Calculated properties

| compound | system | functional | remark | result |
|---|---|---|---|---|
| reaction Ru(dmpd)2* → Ru(CH3C(CH2)CHC(CH2)CH2)(dmpd)* + H* on Ru(10-15) precovered with 1.2 dmpd per nm² | 1.69 nm² cell, dmpd: 2,4-dimethylpentadienyl | optB88-vdW//rev-vdW-DF2 | the same calculation in rev-vdW-DF2 missed its lab check on clean surfaces' barriers; an adsorbed state may be short-lived | forward activation barrier from the adsorbed reactant 0.40 eV |
| reaction Rh(acac)(CO)2* → Rh(acac)(CO)* + CO* on Rh(111) precovered with 3.8 CO per nm² | 1.57 nm² cell, acac: acetylacetonate | r2SCAN+rVV10//rev-vdW-DF2 | the same calculation in rev-vdW-DF2 missed its lab check on clean surfaces' barriers; the slab's lower magnetic state isn't used | forward activation barrier from the adsorbed reactant 0.39 eV; TS energy vs. gas-phase reactant -3.81 eV; change in apparent activation energy relative to the clean surface, both measured from the gas phase -0.10 eV |
| bond-breaking step CH3CH2OH* → CH2CH2OH* + hydrogen adatom on iridium (111) with a preadsorbed CH2CHCH2 density of 2.9 nm⁻² | A = 1.03 nm² | RPBE//rev-vdW-DF2 | the reactant is unbound in this method, so this means little | forward activation barrier from the adsorbed reactant 1.64 eV |
| SiH2I2* scission to SiH2I* + I* on Si-terminated PtSi (011) (axis convention b < a < c) precovered by 17.7 Pt nm⁻² | A = 1.58 nm² | optB88-vdW//rev-vdW-DF2 | the same calculation in rev-vdW-DF2 missed its lab check on clean surfaces' barriers; an adsorbed state may be short-lived; it may split as it lands; the saddle is mainly another motion than the bond's breaking; further bonds break past the saddle | forward activation barrier from the adsorbed reactant 0.17 eV |
| AlI3(a) → AlI2(a) + I(a) on the Al-terminated (100) face of NiAl | - | rev-vdW-DF2 | this method missed its lab check; it probably has a faster way to split | forward activation barrier from the adsorbed reactant 0.11 eV; TS energy vs. gas-phase reactant -3.03 eV |
| the reaction SiHCl3* → SiHCl2* + Cl* on Si-terminated MnP-type RhSi(011) (axes b < a < c) precovered with 10.1 F per nm² | 1.58 nm² cell | optB88-vdW//rev-vdW-DF2 | the same calculation in rev-vdW-DF2 missed its lab check on clean surfaces' barriers; the surface itself rearranges; the layer rearranges into a lower form than its reference; the layer has a lower arrangement that the search missed; counts from the reactant's rearranged layer; the top may be too high, as its layer is in a higher form than the reactant's; may include a further rebuilding of the surface | forward activation barrier from the adsorbed reactant 2.01 eV |
| SiH2OCH3* → SiHOCH3* + H* on Si-terminated HfSi(210) (b < c < a) | - | rev-vdW-DF2 | this method missed its lab check | forward activation barrier from the adsorbed reactant 0.28 eV |
| the reaction CH3NH* → CH3* + NH* on Pt(111) | - | rev-vdW-DF2 | this method missed its lab check | forward activation barrier from the adsorbed reactant 1.78 eV |
| elementary step SiH3N(CH3)2* ⟶ N(CH3)2* + SiH3* on NbSi2(10-12) (Si termination) precovered with 7.8 CH3/nm² | A = 1.53 nm² | RPBE//rev-vdW-DF2 | the surface itself rearranges; the saddle has no imaginary mode on a rigid slab; the layer rearranges into a higher form than its reference, and a lower one may exist; may include a further rebuilding of the surface | forward activation barrier from the adsorbed reactant 2.75 eV |
| the reaction Cu(dmap)* → Cu(CH3N(CH2)CH2CH(CH3)O)* + H* on Al/Cu-terminated θ-CuAl2(101) | dmap: 1-dimethylamino-2-propoxide | RPBE//rev-vdW-DF2 | - | forward activation barrier from the adsorbed reactant 1.73 eV |
| SiCl4* → SiCl3* + Cl* on the Si-terminated C54 TiSi2(111) surface with 10.3 Cl/nm² preadsorbed | A = 1.36 nm² | optB88-vdW//rev-vdW-DF2 | the same calculation in rev-vdW-DF2 missed its lab check on clean surfaces' barriers; the surface itself rearranges; the layer rearranges into a lower form than its reference; an adsorbed state may be short-lived; the layer has a lower arrangement that the search missed; the barrier may be too high, as the path starts above the reactants' lowest state; counts from the reactant's rearranged layer; the top may be too high, as its layer is in a higher form than the reactant's; may include a further rebuilding of the surface; the barrier may be too low, as DFT didn't follow the whole path | forward activation barrier from the adsorbed reactant 2.18 eV |
| Ta(NH)I3* dissociation to TaNI3* + H* over ε-TaN(10-11) with N termination | - | RPBE//rev-vdW-DF2 | a pose with a barely broken bond is lower; further bonds break past the saddle | forward activation barrier from the adsorbed reactant 1.17 eV |
| CF3C(O)CHC(CF)O* → CF2C(O)CHC(CF)O* + F* step on the (001) face of Al/Cu-terminated η2-CuAl, indexed with b < c < a | - | rev-vdW-DF2 | this method missed its lab check | forward activation barrier from the adsorbed reactant 0.24 eV |
| the reaction SiH2I2* → SiH2I* + I* on Si-terminated Mo3Si(110) precovered with 7.4 Br per nm² | 1.35 nm² cell | rev-vdW-DF2 | this method missed its lab check on clean surfaces' barriers; the layer rearranges into a higher form than its reference, and a lower one may exist | forward activation barrier from the adsorbed reactant 1.61 eV; activation energy of the reverse reaction from the separately adsorbed products 0.62 eV |
| reaction Ni(CH2CHCH2)(Cp)* → Ni(CH2CHCH)(Cp)* + H* on Si-terminated NiSi2(111) precovered with 5.2 CH2CHCH2 per nm² | A = 1.15 nm² | RPBE//rev-vdW-DF2 | the surface itself rearranges; the layer rearranges into a lower form than its reference; the layer has a lower arrangement that the search missed; counts from the reactant's rearranged layer; the top may be too high, as its layer is in a higher form than the reactant's; the search may have missed a lower arrangement of the layer; the reactant is unbound in this method, so this means little | forward activation barrier from the adsorbed reactant 2.91 eV |
| bond-breaking step that turns adsorbed SiFCH3 into adsorbed SiCH3 plus fluorine adatom on Si/Ti-terminated Ti5Si3(0001) | - | rev-vdW-DF2 | this method missed its lab check; the program warned about an electronic state; the barrier may be too low, as DFT didn't follow the whole path | forward activation barrier from the adsorbed reactant 0.12 eV |
| WOF3(ads) → WOF2(ads) + F(ads) on WSi2(112) (tetragonal, Si termination, O precoverage 12.9 nm⁻²) | A = 1.24 nm² | RPBE//rev-vdW-DF2 | the surface itself rearranges; the layer rearranges into a higher form than its reference, and a lower one may exist; may include a further rebuilding of the surface; a reactant or product has no intact minimum; further bonds break past the saddle | forward activation barrier from the adsorbed reactant 0.00 eV |
| bond-breaking step HCOOH* → COOH* + hydrogen adatom on molybdenum (110) with a preadsorbed CO density of 7.1 nm⁻² | A = 1.12 nm² | rev-vdW-DF2 | this method missed its lab check on clean surfaces' barriers; the barrier may be too high, as the path starts above the reactants' lowest state | forward activation barrier from the adsorbed reactant 0.42 eV; activation energy of the reverse reaction from the separately adsorbed products 0.85 eV; change in apparent activation energy relative to the clean surface, both measured from the gas phase 0.27 eV |
| bond-breaking step that turns adsorbed CH3CH(CH2)NCCH3 into adsorbed CH3C(CH2)NCCH3 plus hydrogen adatom on Co/Si-terminated CoSi2(110) | - | RPBE//rev-vdW-DF2 | - | forward activation barrier from the adsorbed reactant 1.15 eV |
| bond-breaking step that turns adsorbed NH2 into adsorbed NH plus hydrogen adatom on Al/Ru-terminated RuAl(110) | - | optB88-vdW//rev-vdW-DF2 | the same calculation in rev-vdW-DF2 missed its lab check | forward activation barrier from the adsorbed reactant 0.73 eV |
| the reaction Hf(NH3)Br2* → HfBr2* + NH3* on Hf/N-terminated HfN(100) | - | r2SCAN+rVV10//rev-vdW-DF2 | the same calculation in rev-vdW-DF2 missed its lab check | forward activation barrier from the adsorbed reactant 0.83 eV |
| reaction Si2Cl6* → 2 SiCl3* on Ni/Si-terminated NiSi(111) precovered with 0.6 iPr-dad per nm² | 1.54 nm² cell, iPr-dad: 1,4-diisopropyl-1,4-diazabutadiene | rev-vdW-DF2 | this method missed its lab check on clean surfaces' barriers; only an estimate, as no saddle converged | forward activation barrier from the adsorbed reactant 0.43 eV; TS energy vs. gas-phase reactant -0.24 eV |
| SiH3N(CH3)2* → SiH2N(CH3)2* + H* on Co/Si-terminated CoSi(100) with 2.6 acac per nm² | 1.56 nm² cell, acac: acetylacetonate | r2SCAN+rVV10//rev-vdW-DF2 | the same calculation in rev-vdW-DF2 missed its lab check on clean surfaces' barriers; it may split as it lands; the energy of spin polarization is rev-vdW-DF2's; the slab's lower magnetic state isn't used; the top lies below the separated reactants or products | forward activation barrier from the adsorbed reactant -0.08 eV |
| reaction Al(EtCp)(CH3)* → Al(CH3)* + (EtCp)* on Al-terminated Ni2Al3(10-11) | - | RPBE//rev-vdW-DF2 | an adsorbate's ring lies on the surface, and has nearly left its metal | forward activation barrier from the adsorbed reactant 0.10 eV |